formula	symmetry	functional	net magnetic moment [μB/atom]
Hf2VN3	P21/m	HSE06	0.4